Task: estimate the LAK on r2SCAN geometries result for Si:Ge (Fd-3m, [Ge] = 7.7×10²⁰ cm⁻³, 1.56% of Si sites) (periodic array of neutral dopants, at the undoped r2SCAN lattice, no spin-orbit coupling) (remark: not checked against measurements).
Answer: dopant scattering potential for electrons (rms matrix element times cell volume, between states 0.58 Å⁻¹ apart and 0.04 eV from the band edge) 12 eV Å³

Task: estimate the LAK on r2SCAN geometries result for C-substituted Si3Ge (P-4m2, 0.694% of Si atoms replaced, dopant density 2.5×10²⁰ cm⁻³) (ordered alloy, periodic array of neutral dopants, site beside 4 Si, at the undoped r2SCAN lattice, site symmetry -42m, no spin-orbit coupling) (remark: not checked against measurements; another form is close in energy, and other methods may prefer it).
Answer: dopant scattering potential for electrons (rms matrix element times cell volume, between states 0.38 Å⁻¹ apart and 0.18 eV from the band edge) 33 eV Å³

Task: estimate the DFT (r2SCAN) result for InGaZnO4 (R3m) with Al on 4% of the In sites (4.9×10²⁰ cm⁻³) (crystal with Ga and Zn in separate layers, periodic array of neutral dopants, at the undoped r2SCAN lattice, no spin-orbit coupling) (remark: not checked against measurements).
Answer: dopant scattering potential for electrons (rms matrix element times cell volume, between states 0.50 Å⁻¹ apart and 0.80 eV from the band edge) 32 eV Å³

Q: What does DFT (r2SCAN) give for P42/mnm SnO2 with [Cl_O] = 1.1×10²¹ cm⁻³ (2.08% of O sites) (periodic array of neutral dopants, at the undoped r2SCAN lattice, site symmetry mm2, no spin-orbit coupling) (remark: not checked against measurements; another form is close in energy, and other methods may prefer it)?
A: The dopant scattering potential for electrons (rms matrix element times cell volume, between states 0.65 Å⁻¹ apart and 1.50 eV from the band edge) is 48 eV Å³.

Q: What does HSE06 on r2SCAN geometries give for S-doped InAs (F-43m, 5.6×10²⁰ cm⁻³, 3.12% of As sites substituted) (periodic array of neutral dopants, at the undoped r2SCAN+rVV10 lattice, no spin-orbit coupling) (remark: not checked against measurements)?
A: The dopant scattering potential for electrons (rms matrix element times cell volume, between states 0.90 Å⁻¹ apart and 1.27 eV from the band edge) is 98 eV Å³.

Task: estimate the LAK on r2SCAN geometries result for SiGe (F-43m) with Sn on 0.926% of the Ge sites (2.2×10²⁰ cm⁻³) (ordered alloy, periodic array of neutral dopants, at the undoped r2SCAN lattice, no spin-orbit coupling) (remark: not checked against measurements).
Answer: dopant scattering potential for electrons (rms matrix element times cell volume, between states 0.38 Å⁻¹ apart and 0.00 eV from the band edge) 17 eV Å³

Task: estimate the DFT (r2SCAN) result for Si3Ge (P-4m2) with Sb on 12.5% of the Ge sites (1.5×10²¹ cm⁻³) (ordered alloy, periodic array of neutral dopants, at the undoped r2SCAN lattice, no spin-orbit coupling) (remark: not checked against measurements).
Answer: dopant scattering potential for electrons (rms matrix element times cell volume, between states 1.14 Å⁻¹ apart and 0.20 eV from the band edge) 54 eV Å³

Task: estimate the HSE06 on r2SCAN geometries result for Sn-doped SiGe (F-43m, 8.7×10²⁰ cm⁻³, 3.7% of Ge sites substituted) (ordered alloy, periodic array of neutral dopants, at the undoped r2SCAN lattice, no spin-orbit coupling) (remark: not checked against measurements).
Answer: dopant scattering potential for electrons (rms matrix element times cell volume, between states 1.07 Å⁻¹ apart and 0.12 eV from the band edge) 5 eV Å³

Q: What does TASK on r2SCAN geometries give for InP (F-43m) with 6.25% of the In atoms replaced by Si (1.2×10²¹ cm⁻³) (periodic array of neutral dopants, at the undoped r2SCAN+rVV10 lattice, no spin-orbit coupling) (remark: not checked against measurements)?
A: The dopant scattering potential for electrons (rms matrix element times cell volume, between states 1.07 Å⁻¹ apart and 0.81 eV from the band edge) is 32 eV Å³.

Q: What does HSE06 on r2SCAN geometries give for Ge:Bi (Fd-3m, [Bi] = 6.8×10²⁰ cm⁻³, 1.56% of Ge sites) (periodic array of neutral dopants, at the undoped r2SCAN lattice, no spin-orbit coupling, conduction band edge taken at L) (remark: not checked against measurements)?
A: The dopant scattering potential for electrons (rms matrix element times cell volume, between states 0.96 Å⁻¹ apart and 0.02 eV from the band edge) is 26 eV Å³.

Task: estimate the DFT (r2SCAN) result for S-doped GaAs (F-43m, 6.9×10²⁰ cm⁻³, 3.12% of As sites substituted) (periodic array of neutral dopants, at the undoped r2SCAN lattice, no spin-orbit coupling) (remark: not checked against measurements).
Answer: dopant scattering potential for electrons (rms matrix element times cell volume, between states 0.96 Å⁻¹ apart and 0.42 eV from the band edge) 100 eV Å³

Task: estimate the HSE06 on r2SCAN geometries result for Si (Fd-3m) with Ge on 3.12% of the Si sites (1.5×10²¹ cm⁻³) (periodic array of neutral dopants, at the undoped r2SCAN lattice, no spin-orbit coupling) (remark: not checked against measurements).
Answer: dopant scattering potential for electrons (rms matrix element times cell volume, between states 1.15 Å⁻¹ apart and 0.13 eV from the band edge) 11 eV Å³